When the reaction Ni(cyclo[CCHCHCHCH])(Cp)* → Ni(Cp)* + cyclo[CCHCHCHCH]* on Ni/Si-terminated NiSi(010) (axes b < a < c) is calculated with harmonic transition-state theory on r²SCAN+rVV10//rev-vdW-DF2 (remark: the same calculation in rev-vdW-DF2 missed its lab check on barriers; the surface itself rearranges; the barrier may be far too high, as the path may not begin at the reactant's lowest pose), the log10 of the reverse rate constant in s⁻¹ at 300 °C, per site at unit coverages is 3.4. We ran r²SCAN on C occupying one Si site near the interface between (11-20)-oriented 4H-SiC and its SiO2 overlayer (in 4H-SiC, 2.3 Å from interface 1, site coordinated by 4 C) (remark: one site in one model; shallow levels aren't counted) and found that its equilibrium defect charge for any Fermi-level position in the band gap of 4H-SiC is 0.00 e. When the reaction Ru(EtCp)2* → Ru(EtCp)* + (EtCp)* on Ru(10-15) precovered with 1.2 (EtCp) per nm² (A = 1.69 nm²) is calculated with harmonic transition-state theory on optB88-vdW//rev-vdW-DF2 (remark: the same calculation in rev-vdW-DF2 missed its lab check on clean surfaces' barriers; an adsorbate's ring lies on the surface, and has nearly left its metal; an adsorbed state may be short-lived; the barrier may be far too high, as the path may not begin at the reactant's lowest pose; may be too fast, as any rise to the separated fragments isn't counted), the log10 of the forward rate constant in s⁻¹ at 200 °C is 9.3, the log10 of the forward rate constant in s⁻¹ at 300 °C is 9.9 and the log10 of the forward rate constant in s⁻¹ at 400 °C is 10.4. We ran DD-PBE0 on HSE06 geometries on a complex of gallium incorporated on the aluminum sublattice and titanium incorporated on the aluminum sublattice (GaAl–TiAl) in aluminum nitride (charge 0, spin 1/2, about C1 symmetry, nucleus: N with 2 Al at 1.87 Å, 1 Ga at 1.93 Å and 1 Ti at 2.05 Å, 2.05 Å from the atom with the most spin) and found that its ¹⁴N isotropic hyperfine coupling constant is -3.31 MHz, its nitrogen-14 anisotropic hyperfine parameter (A∥ − a)/2 is 0.96 MHz, its quadrupolar coupling constant CQ for nitrogen-14 is 1.00 MHz and its Voronoi atomic spin population ρ is 0.024 electrons. When interstitial H in amorphous In-Ga-Zn oxide (In:Ga:Zn = 3:1:2) (168-atom sample no. 7) is calculated with DD-PBE0 + transition-state theory with r²SCAN prefactors (remark: a learned potential made the glass; the activation energy is too high, to judge by measurements), the base-10 logarithm of the defect diffusivity in cm²/s at 100 °C in the +1 charge state is -18.4, the base-10 logarithm of the defect diffusivity in cm²/s at 200 °C in the +1 charge state is -14.7, the base-10 logarithm of the defect diffusivity in cm²/s at 300 °C in the +1 charge state is -12.2 and the base-10 logarithm of the defect diffusivity in cm²/s at 400 °C in the +1 charge state is -10.5. When a complex of chlorine incorporated on the oxygen sublattice and an interstitial fluorine atom (Cl(O)–F(i)) in baddeleyite (zirconia) (charge +1, spin 1/2, on the O site with 3 Zr at a mean 2.09 Å, about C1 symmetry, nucleus: O with 3 Zr at 2.04 to 2.14 Å, 2.57 Å from the atom with the most spin) is calculated with DD-PBE0 on HSE06 geometries (remark: this charge is never the stable one), the ¹⁷O isotropic hyperfine coupling constant is -5.66 MHz, the ¹⁷O anisotropic hfi parameter (A∥ − a)/2 is -4.17 MHz, the ¹⁷O NQCC is -0.83 MHz and the Voronoi atomic spin population ρ is 0.022 electrons. When the elementary step Ta(HI)(NH)I4(ad) → Ta(NH)I4(ad) + HI(ad) on ε-TaN(10-11) terminated by N atoms is calculated with RPBE//rev-vdW-DF2 (remark: further bonds break past the saddle), the activation energy (Ea) relative to the adsorbed reactant state is 0.03 eV. We ran rev-vdW-DF2//r²SCAN+rVV10 on the reaction O-Si(SiCl3)Cl2* + H2O + NH3 → O-Si(SiCl3)Cl(OH)* + NH3·HCl (co-reactant's ligand exchange; following O-H* + Si2Cl6 → O-Si(SiCl3)Cl2* + HCl; the grafted Si is bonded to one O of the surface; SiCl3 = trichlorosilyl) on α-cristobalite SiO2(101) slab with 4.9 single Si–OH groups per square nanometer of surface (simulation cell of area 1.63 nm²) (remark: r2SCAN+rVV10 missed its lab check on barriers) and found that its forward barrier from the adsorbed state is 0.19 eV, its barrier height measured from the separated reactants is -1.04 eV and its activation barrier for the reverse reaction, starting from the adsorbed products is 1.12 eV. We ran ωB97M-V/C-PCM//B3LYP-D4 on the wet chemical oxidation of the Si-Si bond in silicon (cluster model Si(OH)3-SiH(SiH3)2) by aqueous HO2⁻ (multistep oxidation in 1 M etchant with 3 extra explicit solvent waters) (remark: this method missed its lab check) and found that its free energy of the pre-reaction complex with respect to the isolated reactants at 25 °C is -23.4 kJ/mol, its ΔG_TS1 relative to the sum of the isolated reactants (Si–O bond making, T = 25 °C) is 10.9 kJ/mol, its ΔG(separated reactants → intermediate adduct) at 25 °C is -11.8 kJ/mol, its second transition-state free energy at 25 °C for silicon–oxygen bond formation with hydrogen transfer and cleavage of the Si–Si and O–O bonds, referenced to infinitely separated reactants is 5.5 kJ/mol and its ΔG(separated reactants → product complex) at 25 °C is -543.4 kJ/mol. When the gas-phase conversion of MoO2Cl2 to MoO2(CH3CH2O)Cl via protonolysis by CH3CH2OH with release of HCl is calculated with ωB97X-D3(BJ), the Mo-O bond length in the first product (bond formed by the reaction) is 1.84 Å, the Mayer's bond order for the new molybdenum-oxygen bond in the first-listed product is 0.96, the Hirshfeld partial charge on the Mo atom of the first product is 0.93 e, the interatomic distance R(H-Cl) of the newly created bond in the second product is 1.28 Å and the Mayer bond order (MBO) of the newly formed H–Cl bond in the second product is 0.99. We ran r²SCAN on substitutionally Mo-doped MgZnO2 (Pmc21, 12.5% of Zn sites, 2.6×10²¹ cm⁻³) (ordered alloy host, neutral dopants in a periodic supercell, lattice fixed at undoped r2SCAN values, Cs site, without spin-orbit coupling) (remark: not checked against measurements; the host is distorted throughout the cell; another form is close in energy, and other methods may prefer it) and found that its spin magnetic moment per dopant atom is 2 Bohr magnetons, its magnetic moment of the molybdenum atom is 1.63 Bohr magnetons and its magnetic moment on the nearest neighbors of Mo is 0.11 Bohr magnetons. When Sn on Ga's site next to Zn on Ga's site in zinc-blende GaAs (F-43m) (in its lowest form at each charge) is calculated with HSE06, the V_rel (q = 0) is 10.3 Å3, the minimum dE_f/dε over defect orientations for biaxial tensile strain in the (001) plane, charge state 0 is -54 meV/%, the largest (most positive or least negative) strain derivative of the formation energy among defect orientations, (001) biaxial tension, q = 0 is -52 meV/%, the lowest slope of formation energy vs. tensile strain among defect orientations, uniaxial stress along [110], charge 0 is -27 meV/% and the strain derivative of the defect formation energy for uniaxial stress along [110] (tensile strain positive), charge state 0, maximum over defect orientations is -26 meV/%.